Calculated properties

According to r²SCAN, K2Ag2ThS4 [C2/m] (uniaxial strain ε = +1.6% along [100]) has a total energy per atom referenced to zero strain of 1.417 meV per atom and a uniaxial stress (tension positive) of 1.119 GPa.
At the r²SCAN level, Al3B2As5 [R3m] ((10-10) plane strained biaxially by +2.4%, remaining dimensions unchanged) shows a total energy per atom referenced to zero strain of 15.04 meV per atom and an average in-plane normal stress (+ tensile, − compressive) of 4.952 GPa.
According to GGA-PBEsol, MgAl2O4 spinel [Fd-3m] (+1.6% uniaxial strain along [110]) has a total energy per atom referenced to zero strain of 1.839 meV per atom and a uniaxial stress (tension positive) of 4.028 GPa.
According to r2SCAN+D3(BJ), InSiS3 [P-31m] (biaxial ε∥ = -1%, (0001) plane) has a total energy per atom referenced to zero strain of 2.294 meV per atom and an average in-plane normal stress (+ tensile, − compressive) of -1.714 GPa.
According to r²SCAN, ScSbO4 [Cmmm] (uniaxial strain ε = -0.8% along [010]) has a total energy per atom referenced to zero strain of 0.855 meV per atom and a uniaxial stress (tension positive) of -2.503 GPa.
At the MACE-MPA-0 (machine-learned potential) level, TiSiC2 [P-4m2] (uniaxial strain ε = -1% along [001]) shows a total energy per atom referenced to zero strain of 0.534 meV per atom and a uniaxial stress (tension positive) of -1.447 GPa.
According to TM, TaNbSi2C4 [P3m1] (biaxial ε∥ = -3%, (10-10) plane) has a total energy per atom referenced to zero strain of 30.97 meV per atom and an average in-plane normal stress (+ tensile, − compressive) of -14.01 GPa.
According to GGA-PBEsol, Al3NAs2 [I-4m2] (+0.75% uniaxial strain along [110]) has a total energy per atom referenced to zero strain of 0.355 meV per atom and a uniaxial stress (tension positive) of 0.876 GPa.
At the r2SCAN+rVV10+SOC level, SbS2 [C2/m] ((001) plane strained biaxially by +1%, remaining dimensions unchanged) shows a total energy per atom referenced to zero strain of 1.451 meV per atom and an average in-plane normal stress (+ tensile, − compressive) of 0.971 GPa.
At the DFT-LDA level, 1T-SnS2 (shear strain of +1.5% between the [1-100] and [0001] directions) shows a total energy per atom referenced to zero strain of 0.168 meV per atom and a shearing stress (τ) of 0.164 GPa.
At the r²SCAN level, infinite-layer LaNiO2 (biaxial ε∥ = -3%, (100) plane) (remark: doubtful) shows a total energy per atom referenced to zero strain of 24.35 meV per atom and an average in-plane normal stress (+ tensile, − compressive) of -10.60 GPa.
According to r²SCAN, YSH [P-6m2] (biaxial ε∥ = +0.8%, (11-20) plane) has a total energy per atom referenced to zero strain of 1.211 meV per atom and an average in-plane normal stress (+ tensile, − compressive) of 1.719 GPa.
According to r²SCAN, Al2PAs [P3m1] (biaxial ε∥ = -1.2%, (0001) plane) has a total energy per atom referenced to zero strain of 3.809 meV per atom and an average in-plane normal stress (+ tensile, − compressive) of -2.385 GPa.
At the r2SCAN+rVV10 level, wurtzite MgSe [P63mc] (-4.5% biaxial strain in the (10-10) plane, other dimensions held) shows a total energy per atom referenced to zero strain of 40.86 meV per atom and an average in-plane normal stress (+ tensile, − compressive) of -5.967 GPa.
According to GGA-PBEsol, half-Heusler TiCoSb (uniaxial strain ε = -2% along [110]) has a total energy per atom referenced to zero strain of 4.202 meV per atom and a uniaxial stress (tension positive) of -4.088 GPa.
According to WC, Mg2CdSe2Te [Cmc21] (uniaxial strain ε = -3% along [100]) has a total energy per atom referenced to zero strain of 3.241 meV per atom and a uniaxial stress (tension positive) of -1.183 GPa.
According to r²SCAN, Cd3Hg3Se2Te4 [Cm] (+2.4% uniaxial strain along [010]) has a total energy per atom referenced to zero strain of 2.257 meV per atom and a uniaxial stress (tension positive) of 0.902 GPa.
At the PET-MAD-S 1.6+D3(BJ) (machine-learned potential) level, Al2BP2As [P3m1] (-1.5% biaxial strain in the (10-10) plane, other dimensions held) shows a total energy per atom referenced to zero strain of 6.645 meV per atom and an average in-plane normal stress (+ tensile, − compressive) of -3.990 GPa.
At the PET-MAD-S 1.6 (machine-learned potential) level, NaCl-type GaTe (shear strain of +4.5% between the [001] and [110] directions) shows a total energy per atom referenced to zero strain of 4.079 meV per atom and a shearing stress (τ) of 1.144 GPa.
At the Stillinger-Weber (force field) level, CdZnSSe [R3m] (-1.5% uniaxial strain along [0001]) shows a total energy per atom referenced to zero strain of 1.738 meV per atom and a uniaxial stress (tension positive) of -1.562 GPa.
At the optB88-vdW level, Cd2Hg3Te5 [R3m] (-3% biaxial strain in the (0001) plane) shows a total energy per atom referenced to zero strain of 12.90 meV per atom and an average in-plane normal stress (+ tensile, − compressive) of -1.906 GPa.
According to GGA-PBEsol, gamma-CsPbI3 [Pnma] ((001) plane strained biaxially by +1%, remaining dimensions unchanged) has a total energy per atom referenced to zero strain of 0.816 meV per atom and an average in-plane normal stress (+ tensile, − compressive) of 0.288 GPa.
At the revTPSS level, CoPS [Pmn21] (uniaxial strain ε = -1% along [100]) shows a total energy per atom referenced to zero strain of 0.965 meV per atom and a uniaxial stress (tension positive) of -2.292 GPa.
According to rVV10, Sr2TeI2 [P-3m1] (biaxial ε∥ = +2%, (0001) plane) has a total energy per atom referenced to zero strain of 3.435 meV per atom and an average in-plane normal stress (+ tensile, − compressive) of 0.639 GPa.